DFT results

IrSiTe (P21/c), (001) surface, 5.8 Å film by PET-OMAD-S+D3(BJ) (machine-learned potential) => γ_surf 1.43 J m⁻²
Sr3PtGa3Ge2 (P-62m), (10-10) surface, 12.4 Å film by DFT-HSE06 (remark: doubtful: it includes the strain energy of another functional's geometry) => γ_surf 0.78 J m⁻²
orthorhombic lithium calcium antimonide LiCaSb (Pnma, No. 62), (0 0 1) surface, thickness t = 16.4 Å by DFT (LDA) => γ_surf 0.87 J m⁻²
monoclinic ZnSeF (C2, No. 5), (1 0 0) surface, thickness t = 10.2 Å by DFT-r2SCAN => γ_surf 0.37 J m⁻²
orthorhombic lanthanum platinum germanide LaPt2Ge (Cmcm, No. 63), (1 0 0) surface, thickness t = 10.2 Å by r2SCAN+rVV10 (remark: doubtful: it includes the strain energy of another functional's geometry) => γ_surf 1.40 J m⁻²
tetragonal intermetallic MoRh3Zn2 (P4/mmm, No. 123), (1 0 1) surface, thickness t = 10.9 Å by DFT (LDA) (remark: doubtful: it includes the strain energy of another functional's geometry) => γ_surf 2.58 J m⁻²
rhombohedral ZnInAsTe (R3m, No. 160), (11-20) surface, thickness t = 8.6 Å by DFT-r2SCAN => γ_surf 0.45 J m⁻²
tetragonal gold silver germanide Au5Ag4Ge (P4/mmm, No. 123), (1 0 1) surface, thickness t = 11.4 Å by DFT-r2SCAN => γ_surf 0.94 J m⁻²
cubic intermetallic MgTiAuAg (F-43m, No. 216), (1 1 0) surface, thickness t = 11.4 Å by MACE-MPA-0 (machine-learned potential) => γ_surf 1.11 J m⁻²
hexagonal intermetallic ScNiSn (P-62m, No. 189), (10-10) surface, thickness t = 6.2 Å by DFT-r2SCAN => γ_surf 1.58 J m⁻²
NbWMo2 (Immm), (100) surface, 11.1 Å film by DFT-HSE06 (remark: doubtful: it includes the strain energy of another functional's geometry) => γ_surf 3.81 J m⁻²
monoclinic yttrium sulfide YS2 (C2/m, No. 12), (0 1 0) surface, thickness t = 4.3 Å by r2SCAN+SOC (remark: doubtful: it includes the strain energy of another functional's geometry) => γ_surf 0.66 J m⁻²
tetragonal magnesium mercury zinc sulfide Mg2HgZnS4 (I-42m, No. 121), (1 0 0) surface, thickness t = 11.3 Å by DFT-r2SCAN => γ_surf 1.02 J m⁻²
cubic intermetallic Ca8Rh (Fm-3m, No. 225), (1 1 1) surface, thickness t = 12.7 Å by DFT-HSE06 (remark: doubtful: it includes the strain energy of another functional's geometry) => γ_surf 0.40 J m⁻²
rhombohedral intermetallic Sc4AgZn2Al (R-3m, No. 166), (10-10) surface, thickness t = 5.5 Å by PET-MAD-S 1.6 (machine-learned potential) => γ_surf 1.49 J m⁻²
orthorhombic intermetallic TiRh5 (Cmmm, No. 65), (1 0 0) surface, thickness t = 7.6 Å by DFT-PBEsol => γ_surf 2.84 J m⁻²
monoclinic BaCuBSe3 (C2/m, No. 12), (1 0 0) surface, thickness t = 15.4 Å by HSE12s+SOC (remark: doubtful: it includes the strain energy of another functional's geometry) => γ_surf 0.30 J m⁻²
tetragonal intermetallic Ag3Cu7 (P4/mmm, No. 123), (1 0 1) surface, thickness t = 11.2 Å by DFT-HSE06 (remark: doubtful: it includes the strain energy of another functional's geometry) => γ_surf 1.14 J m⁻²
tetragonal tantalum titanium oxide TaTi2O6 (P4_2/mnm, No. 136), (0 0 1) surface, thickness t = 17.9 Å by SevenNet-l3i5 (machine-learned potential) => γ_surf 1.13 J m⁻²
rhombohedral tantalum vanadium carbide Ta2VC2 (R-3m, No. 166), (11-20) surface, thickness t = 9.2 Å by DFT-PBEsol => γ_surf 3.69 J m⁻²
monoclinic ruthenium rhodium telluride RuRhTe4 (P2_1/c, No. 14), (0 0 1) surface, thickness t = 12.8 Å by MACE-MPA-0 (machine-learned potential) => γ_surf 0.68 J m⁻²
monoclinic Pb5SSe2Te2 (C2/m, No. 12), (0 1 0) surface, thickness t = 4.4 Å by DFT-PBEsol => γ_surf 0.26 J m⁻²
orthorhombic intermetallic BaCu2Ga5 (Immm, No. 71), (0 1 0) surface, thickness t = 14.2 Å by DFT-HSE06 (remark: doubtful: it includes the strain energy of another functional's geometry) => γ_surf 0.91 J m⁻²
monoclinic rubidium calcium zinc selenide Rb2CaZn2Se4 (C2/m, No. 12), (0 1 0) surface, thickness t = 6.2 Å by DFT (LDA) (remark: doubtful: it includes the strain energy of another functional's geometry) => γ_surf 0.64 J m⁻²
tetragonal potassium sodium niobium oxide K2NaNbO4 (I-4, No. 82), (1 0 0) surface, thickness t = 11.4 Å by DFT-HSE06 (remark: doubtful: it includes the strain energy of another functional's geometry) => γ_surf 0.39 J m⁻²
In3SbTe2 (Immm), (100) surface, 4.3 Å film by DFT-HSE06 (remark: doubtful: it includes the strain energy of another functional's geometry) => γ_surf 0.28 J m⁻²
tetragonal intermetallic Sc2IrAl (P4/mmm, No. 123), (1 1 0) surface, thickness t = 11.6 Å by BEEF-vdW => γ_surf 1.48 J m⁻²
orthorhombic AgBiSF2 (Cmcm, No. 63), (1 0 0) surface, thickness t = 7.6 Å by DFT-PBEsol => γ_surf 0.26 J m⁻²
orthorhombic intermetallic Pd6CuAl2 (Fmmm, No. 69), (1 0 0) surface, thickness t = 6.0 Å by HSE12s (remark: doubtful: it includes the strain energy of another functional's geometry) => γ_surf 1.45 J m⁻²
tetragonal La2Y2Ge2O (I4/mmm, No. 139), (1 0 0) surface, thickness t = 11.3 Å by MACE-MPA-0 (machine-learned potential) => γ_surf 0.88 J m⁻²
CaZn2Bi2 (P-3m1), (10-11) surface, 10.4 Å film by vdW-DF3-opt1 (remark: doubtful: it includes the strain energy of another functional's geometry) => γ_surf 0.37 J m⁻²
tetragonal intermetallic Hf4ZrCo5 (P4/mmm, No. 123), (1 1 0) surface, thickness t = 6.6 Å by MACE-MPA-0 (machine-learned potential) => γ_surf 1.65 J m⁻²